| Compound | Space group | Case | Method | Result |
|---|---|---|---|---|
| ZnPbO3 | R3c | on the lattice of ZnMoO3 | HSE06 | theoretical smallest direct gap 1.365 eV |
| NiAg2CuO4 | P2/m, #10 | +0.5% biaxial strain in the (001) plane | CHGNet 0.3.0 (machine-learned potential) | volume 12.4 Å³ per atom |
| Sc4N | Cmce | - | PBEsol | volume 19.0 Å³ per atom |
| IrRhNi4Al6 | I4mm, #107 | - | HSEsol | density of states within about 0.4 eV of the Fermi level 0.290 states/eV per atom |